{"formula": "monoclinic HfO2", "sg": "P21/c", "case": "S on O's site next to S on O's site, in its lowest form at each charge", "xc": "DFT-HSE06", "remark": "not checked against measurements", "relaxation volume ΔV_rel of the 0 charge state [Å^3]": 7.7, "slope of the defect formation energy versus biaxial strain in the (001) plane (tensile positive) for charge state 0 [meV/%]": -504, "strain derivative of the defect formation energy under uniaxial tension along [100], charge state 0 [meV/%]": -37}
{"formula": "wurtzite AlN", "sg": "P63mc", "case": "S on N's site next to Ti on Al's site, in its lowest form at each charge", "xc": "DFT-HSE06", "remark": "not checked against measurements", "relaxation volume in charge state +1 with the Fermi level at the valence band maximum [Å^3]": 15.8, "relaxation volume for q = +1, EF at the CBM [Å^3]": 22.8, "rate of change of the formation energy with equibiaxial tensile strain in (001), charge +1, Fermi level at the top of the valence band [meV/%]": -286, "lowest slope of formation energy vs. tensile strain among defect orientations, uniaxial stress along [100], charge +1, Fermi level at the valence band maximum [meV/%]": -107, "maximum strain derivative of the defect formation energy over orientations, uniaxial tension along [100], charge state +1, Fermi level at the VBM [meV/%]": -91}
{"formula": "zinc-blende gallium arsenide", "sg": "#216", "case": "Cu_Ga-As_Ga, most stable configuration of each charge state", "xc": "DD-r2SCAN", "relaxation volume in charge state -1 with the Fermi level at the valence band maximum [Å^3]": 2.0, "relaxation volume for q = -1, EF at the CBM [Å^3]": -16.2, "rate of change of the formation energy with equibiaxial tensile strain in (001), charge -1, Fermi level at the top of the valence band [meV/%]": -11, "lowest slope of formation energy vs. tensile strain among defect orientations, uniaxial stress along [110], charge -1, Fermi level at the valence band maximum [meV/%]": -15, "maximum strain derivative of the defect formation energy over orientations, uniaxial tension along [110], charge state -1, Fermi level at the VBM [meV/%]": 3}
{"formula": "m-zirconium dioxide", "case": "La_Zr-C_O, most stable configuration of each charge state", "xc": "DFT-HSE06", "remark": "not checked against measurements", "relaxation volume ΔV_rel of the 0 charge state [Å^3]": 19.3}
{"formula": "theta-aluminum oxide", "sg": "#12", "case": "V_Al-Fe_Al, minimum-energy geometry along the jump path", "xc": "DFT-HSE06", "remark": "a rival form or path lies close; not checked against measurements", "relaxation volume in charge state -3 with the Fermi level at the valence band maximum [Å^3]": 6.3, "relaxation volume for q = -3, EF at the CBM [Å^3]": -15.6}
{"formula": "c-silicon", "case": "Cr_i-In_Si, most stable configuration of each charge state", "xc": "DFT-r2SCAN", "relaxation volume ΔV_rel of the 0 charge state [Å^3]": 17.8, "slope of the defect formation energy versus biaxial strain in the (001) plane (tensile positive) for charge state 0 [meV/%]": -136, "rate of change of the formation energy with uniaxial-stress tensile strain along [110], q = 0, lowest value over orientations [meV/%]": -74, "strain derivative of the defect formation energy for uniaxial stress along [110] (tensile strain positive), charge state 0, maximum over defect orientations [meV/%]": -54}
{"formula": "alpha-gallium nitride", "case": "Li_i-Cd_Ga, most stable configuration of each charge state", "xc": "DFT-r2SCAN", "remark": "not checked against measurements", "relaxation volume ΔV_rel of the 0 charge state [Å^3]": 12.8, "slope of the defect formation energy versus biaxial strain in the (001) plane (tensile positive) for charge state 0 [meV/%]": -229, "rate of change of the formation energy with uniaxial-stress tensile strain along [100], q = 0, lowest value over orientations [meV/%]": -80, "strain derivative of the defect formation energy for uniaxial stress along [100] (tensile strain positive), charge state 0, maximum over defect orientations [meV/%]": -71}
{"formula": "HZO (HfZrO4)", "sg": "#7", "case": "N_O-Ga_Hf, ordered alloy, lowest-energy configuration for each charge state", "xc": "DFT-HSE06", "remark": "not checked against measurements", "relaxation volume in charge state +2 with the Fermi level at the valence band maximum [Å^3]": 3.5, "relaxation volume for q = +2, EF at the CBM [Å^3]": 7.0, "rate of change of the formation energy with equibiaxial tensile strain in (001), charge +2, Fermi level at the top of the valence band [meV/%]": -21, "dE_f/dε (uniaxial stress ∥ [100], tensile ε > 0, q = +2, EF = E_VBM) [meV/%]": -69}
{"formula": "orthorhombic titanium disilicide (TiSi2)", "sg": "#63", "case": "iodine diffusing interstitially, resting configuration: I on an Si site, Si pushed out, highest-energy saddle for in-plane (010) diffusion, I bonded to 2 Ti and 8 Si, Si atoms shifted from lattice positions", "xc": "DFT-r2SCAN", "remark": "rough, from a coarse k-mesh", "Ω_rel [Å^3]": 41.2}
{"formula": "3C-silicon carbide", "sg": "#216", "case": "N_C-Al_Si, most stable configuration of each charge state", "xc": "DFT-r2SCAN", "remark": "not checked against measurements", "relaxation volume ΔV_rel of the 0 charge state [Å^3]": 0.5, "slope of the defect formation energy versus biaxial strain in the (001) plane (tensile positive) for charge state 0 [meV/%]": -9, "rate of change of the formation energy with uniaxial-stress tensile strain along [110], q = 0, lowest value over orientations [meV/%]": -6, "strain derivative of the defect formation energy for uniaxial stress along [110] (tensile strain positive), charge state 0, maximum over defect orientations [meV/%]": -4}
{"formula": "rutile SnO2", "sg": "P42/mnm", "case": "Al on Sn's site next to In on Sn's site, in its lowest form at each charge", "xc": "DD-r2SCAN", "remark": "not checked against measurements", "relaxation volume in charge state -1 with the Fermi level at the valence band maximum [Å^3]": -2.2, "relaxation volume for q = -1, EF at the CBM [Å^3]": -10.8}
{"formula": "β-gallium(III) oxide", "case": "H_i-Hf_Ga, most stable configuration of each charge state", "xc": "DFT-r2SCAN", "remark": "not checked against measurements", "relaxation volume ΔV_rel of the 0 charge state [Å^3]": 11.8, "slope of the defect formation energy versus biaxial strain in the (001) plane (tensile positive) for charge state 0 [meV/%]": -229, "strain derivative of the defect formation energy under uniaxial tension along [100], charge state 0 [meV/%]": -65}